First-principles data

At the ωB97M-V/SMD//B3LYP-D4 level, the cleavage of the Ge–O bond by HF in water for the GeCl2(OH)-OGeH3 cluster model of GeO2 (3 extra explicit H2O, [etchant] = 1 M, associative pathway) (remark: this method missed its lab check; the vibrations don't confirm a saddle) shows a Gibbs free energy barrier at 25 °C (largest rise from the reactants or any preceding minimum) of 40.9 kJ/mol, a log10 of the per-bond transition state theory rate in s⁻¹ at 25 °C in 1 M etchant of 5.6 and a log_10 of the per-bond second-order Eyring rate constant (M⁻¹ s⁻¹) at 25 °C in the dilute limit of 5.6. At the LC-ωPBE-D3(BJ)/SMD//B3LYP-D4 level, the cleavage of the In–P bond by H3PO4 in water for the InCl2(H2O)-PH2 cluster model of InP (3 extra explicit H2O, [etchant] = 1 M, incoming ligand coordinates to the metal first) (remark: this method missed its lab check; the metal has fewer neighbors than in many solids, so may react far more easily than its film; the metal may hold too few waters; ωB97M-V's barriers on metals are below measured ones) shows a Gibbs free energy barrier at 25 °C (largest rise from the reactants or any preceding minimum) of 44.9 kJ/mol and a log10 of the per-bond transition state theory rate in s⁻¹ at 25 °C in 1 M etchant of 4.9. At the r²SCAN-D4/SMD//B3LYP-D4 level, the aqueous cleavage of the Si-N bond of SiCl(OH)2-NHSiH3 (a cluster model of nitride with leftover Cl) by water (helped by H3PO4) (3 extra explicit H2O, [etchant] = 1 M, associative pathway) (remark: this method missed its lab check; ωB97M-V's Si-N barriers are far below those from measured etch rates) shows a Gibbs free energy barrier at 25 °C (largest rise from the reactants or any preceding minimum) of 42.0 kJ/mol and a log10 of the per-bond transition state theory rate in s⁻¹ at 25 °C in 1 M etchant of 5.4. At the LC-ωPBE-D3(BJ)/SMD//B3LYP-D4 level, Ge–O bond cleavage in GeF3-OSiH3 (a cluster model of SiGe oxide) by HF in aqueous solution (associative pathway, second alternative to the lowest one located, 3 additional explicit waters, etchant concentration 1 mol/L) (remark: this method missed its lab check; rough, as a constrained structure stands in for a saddle) shows a Gibbs free energy barrier at 25 °C (largest rise from the reactants or any preceding minimum) of 41.5 kJ/mol. According to ωB97M-V/SMD//B3LYP-D4, the aqueous cleavage of the Si-O bond of Si(C3H7)(OH)2-OSiH3 (a cluster model of a low-k film or a silane's monolayer) by HF with H3O⁺ (3 more waters included explicitly, 1 mol dm⁻³ etchant with its components already associated, proceeds associatively) (remark: this method missed its lab check) has a Gibbs free energy barrier at 25 °C (largest rise from the reactants or any preceding minimum) of 67.7 kJ/mol and a log10 of the per-bond transition state theory rate in s⁻¹ at 25 °C with 1 M preformed etchant complex of 0.9. At the ωB97M-V/C-PCM//B3LYP-D4 level, the aqueous cleavage of the B-O bond of [B(OH)3-OSiH3]⁻ (a cluster model of borosilicate glass) by acid hydrolysis with H3O⁺ (3 additional explicit water molecules, 1 M etchant, dissociative pathway) (remark: this method missed its lab check) shows a Gibbs free energy barrier at 25 °C (largest rise from the reactants or any preceding minimum) of 36.2 kJ/mol and a log10 of the per-bond transition state theory rate in s⁻¹ at 25 °C in 1 M etchant of 6.5. At the r²SCAN-D4/SMD//B3LYP-D4 level, the aqueous cleavage of the Si-O bond of Si(CH3)(OH)2-OSiH3 (a cluster model of a low-k organosilicate) by H2PO4⁻ (3 further explicit waters, etchant at 1 mol/L, associative path) (remark: this method missed its lab check) shows a Gibbs free energy barrier at 25 °C (largest rise from the reactants or any preceding minimum) of 68.8 kJ/mol and a log10 of the per-bond transition state theory rate in s⁻¹ at 25 °C in 1 M etchant of 0.7. According to ωB97M-V/SMD//B3LYP-D4, the aqueous cleavage of the Si-O bond of Si(OH)3-OSi(OH)3 (a cluster model of SiO2) by water (helped by acetic acid) (3 additional explicit waters, etchant concentration 1 mol/L, associative mechanism, alternative to the lowest-energy path located) (remark: this method missed its lab check) has a Gibbs free energy barrier at 25 °C (largest rise from the reactants or any preceding minimum) of 84.6 kJ/mol. At the LC-ωPBE-D3(BJ)/SMD//B3LYP-D4 level, Si-Ge bond breaking by OH⁻(aq) in SiGe modeled as a SiH2(OH)-Ge(GeH3)3 cluster (3 additional explicit water molecules, 1 M etchant, direct pathway without an adduct, not the lowest path found) (remark: this method missed its lab check; ωB97M-V's barriers for Ge and SiGe are far above those from measured etch rates) shows a Gibbs free energy barrier at 25 °C (largest rise from the reactants or any preceding minimum) of 66.0 kJ/mol. According to PBE0-D3(BJ)/SMD//B3LYP-D4, Ga-As bond breaking by OH⁻(aq) in GaAs modeled as a Ga(OH)2(H2O)-AsH2 cluster (no further explicit waters, etchant at 1 mol/L, hydrolysis) (remark: this method missed its lab check; the metal has fewer neighbors than in many solids, so may react far more easily than its film; the metal may hold too few waters; with so few waters the separated reactants lie too high, so the etchant seems too reactive; ωB97M-V's barriers on metals are below measured ones) has a Gibbs free energy barrier at 25 °C (largest rise from the reactants or any preceding minimum) of 91.1 kJ/mol and a log10 of the per-bond transition state theory rate in s⁻¹ at 25 °C in 1 M etchant of -3.2. According to ωB97M-V/C-PCM//B3LYP-D4, Zr-N cleavage by aqueous OH⁻ etchant on surface-oxidized Zr nitride (surface cluster model Zr(OH)3-NH2) (microsolvated by 3 additional H2O, c(etchant) = 1 mol/L, bond hydrolysis) (remark: this method missed its lab check; the metal has fewer neighbors than in many solids, so may react far more easily than its film; the metal may hold too few waters; ωB97M-V's barriers on metals are below measured ones) has a Gibbs free energy barrier at 25 °C (largest rise from the reactants or any preceding minimum) of 43.6 kJ/mol and a log10 of the per-bond transition state theory rate in s⁻¹ at 25 °C in 1 M etchant of 5.2. At the ωB97M-V/C-PCM//B3LYP-D4 level, the cleavage of the Si–O bond by HF in water for the Si(OSiH3)2(OH)-OH cluster model of SiO2 (3 extra explicit H2O, [etchant] = 1 M, associative pathway) (remark: this method missed its lab check) shows a Gibbs free energy barrier at 25 °C (largest rise from the reactants or any preceding minimum) of 66.8 kJ/mol and a log10 of the per-bond transition state theory rate in s⁻¹ at 25 °C in 1 M etchant of 1.1. According to PBE0-D3(BJ)/SMD//B3LYP-D4, silicon–carbon bond scission by the HF2⁻ ion in water for SiC or SiCO modeled as the cluster Si(CH2SiH3)(OH)2-CH2SiH3 (3 extra explicit H2O, [etchant] = 1 M, associative pathway) (remark: this method missed its lab check) has a Gibbs free energy barrier at 25 °C (largest rise from the reactants or any preceding minimum) of 148.4 kJ/mol and a log10 of the per-bond transition state theory rate in s⁻¹ at 25 °C in 1 M etchant of -13.2. At the ωB97M-V/SMD//B3LYP-D4 level, the Si-N cleavage reaction in the SiN_x wet etch by aqueous H3PO4 (model cluster Si(NH2)2F-NHSiH3) (no further explicit waters, etchant at 1 mol/L, associative path) (remark: this method missed its lab check; probably overstates the barrier, as another protonated group would leave first; ωB97M-V's Si-N barriers are far below those from measured etch rates) shows a maximum Gibbs energy rise from the reactants or any on- or off-path minimum to a later transition state at 25 °C of 52.2 kJ/mol and a log10 of the per-bond transition state theory rate in s⁻¹ at 25 °C in 1 M etchant of 3.7. According to ωB97M-V/C-PCM//B3LYP-D4, the aqueous cleavage of the Si-O bond of Si(OH)2-O in the ring Si(OH)2O(SiH2O)3 (a cluster model of SiO2) by H3PO4 (3 extra explicit H2O, [etchant] = 1 M, associative pathway) (remark: this method missed its lab check) has a Gibbs free energy barrier at 25 °C (largest rise from the reactants or any preceding minimum) of 77.1 kJ/mol and a log10 of the per-bond transition state theory rate in s⁻¹ at 25 °C in 1 M etchant of -0.7. At the ωB97M-V/SMD//B3LYP-D4 level, the aqueous cleavage of the Si-O bond of Si(OH)F2-OSiH3 (a cluster model of SiO2) by water (helped by HF) (3 further explicit waters, etchant at 1 mol/L, associative path) (remark: this method missed its lab check) shows a Gibbs free energy barrier at 25 °C (largest rise from the reactants or any preceding minimum) of 51.8 kJ/mol, a log10 of the per-bond transition state theory rate in s⁻¹ at 25 °C in 1 M etchant of 3.7 and a log_10 of the per-bond second-order Eyring rate constant (M⁻¹ s⁻¹) at 25 °C in the dilute limit of 3.7.